DFT results

## La<sub>2</sub>Pd<sub>3</sub>P<sub>4</sub> (P-4m2)
r²SCAN results
DOS(E<sub>F</sub>): 0.34 per eV per atom

## NbFeNi<sub>2</sub> (I4/mmm)
r²SCAN results
ΔH<sub>f</sub>: -0.13 eV/atom

## Ni<sub>12</sub>Cu<sub>2</sub>Si<sub>7</sub> (P-6)
r²SCAN results
400–700 nm absorption cross section per volume of a sphere in water in the small-particle limit: 19 μm²/μm³
700–1350 nm absorption cross section per volume of a sphere in water in the small-particle limit: 6.0 μm²/μm³

## RbCrMo<sub>2</sub>O<sub>8</sub> (P-3m1)
r²SCAN+U results
Rb 4p orbital occupancy per atom: 6.0
VBM-referenced center of mass of the occupied Rb 4p partial DOS: -8.87 eV
Cr 3d orbital occupancy per atom: 4.0
VBM-referenced center of mass of the occupied Cr 3d partial DOS: -2.20 eV
Mo 4d orbital occupancy per atom: 3.4
VBM-referenced center of mass of the occupied Mo 4d partial DOS: -4.43 eV

## rhombohedral AsBr12Pu7 (R-3)
r²SCAN+U results
ΔH<sub>f</sub>: -1.83 eV/atom

## C<sub>13</sub>H<sub>13</sub>N<sub>3</sub>O<sub>4</sub> (P2<sub>1</sub>)
r²SCAN+rVV10 results
C 2p orbital occupancy per atom: 2.7
VBM-referenced center of mass of the occupied C 2p partial DOS: -5.42 eV
H 1s orbital occupancy per atom: 0.6
VBM-referenced center of mass of the occupied H 1s partial DOS: -6.92 eV
O 2p orbital occupancy per atom: 4.5
VBM-referenced center of mass of the occupied O 2p partial DOS: -4.04 eV

## Ca<sub>2</sub>IrC<sub>2</sub> (P-3m1)
r²SCAN results
bare Drude plasma energy: 3.68 eV
minimum principal-axis bare plasma energy ħω_p,min: 2.24 eV
energy of the lowest plasmon mode: 1.06 eV
interband transition threshold: 0.98 eV
energy width of the transparent range above the plasmon: 0.00 eV
−ε<sub>1</sub>/ε<sub>2</sub> at 633 nm: 0.13

## ordered Mg<sub>1.5</sub>Cd<sub>1.5</sub>Rh (P-62m)
r²SCAN results
Rh 4d orbital occupancy per atom: 9.0
rhodium 4d band centre (filled states only, Fermi level at zero): -1.95 eV
Cd 4d orbital occupancy per atom: 10
cadmium 4d band centre (filled states only, Fermi level at zero): -9.22 eV

## Ca2Cu3AgP4 (P-4m2)
r²SCAN results
bare Drude plasma energy: 4.18 eV
minimum principal-axis bare plasma energy ħω_p,min: 2.31 eV
energy of the lowest plasmon mode: 16.21 eV
solar absorptance of an opaque sample: 50 %
visible light transmittance of a 10 nm film: 45 %
width of the hyperbolic region: 0.44 eV

## V<sub>2</sub>W<sub>6</sub>Mo (P-3m1)
r²SCAN results
absorptive part of the interband relative permittivity at 0.5 eV: 33
absorptive part of the interband relative permittivity at 0.75 eV: 35
absorptive part of the interband relative permittivity at 1 eV: 39
absorptive part of the interband relative permittivity at 1.25 eV: 36
absorptive part of the interband relative permittivity at 1.5 eV: 32
absorptive part of the interband relative permittivity at 2 eV: 24

## RbLiTlI3 (P21/m)
r²SCAN+rVV10 results
E<sub>hull</sub>: 35 meV per atom
cohesive energy per atom: 2.77 eV/atom
ρ<sub>calc</sub>: 4.61 g/cc
ΔE<sub>f</sub> with SOC: -1.201 eV/atom

## NaFeCmWO<sub>6</sub> (P2<sub>1</sub>)
r²SCAN+U results
ΔH<sub>f</sub>: -2.51 eV/atom